r-TiO2 (rutile phase), (100) film strained 50% of the way to the lattice of SnO2, space group Pnn2; PBEsol (remark: not checked against measurements); lowest Γ-point optical phonon frequency (24-atom cell, no LO-TO splitting): 72 1/cm; maximum optical phonon frequency at Γ (24-atom cell, LO–TO splitting neglected): 811 1/cm